Simulation summary

LAK run on BeCd3Te2Se2 (space group Cmm2, orthorhombic) finished: mixing energy relative to BeCd3Se4 and BeCd3Te4 in the P-43m structure = 19.21 meV per atom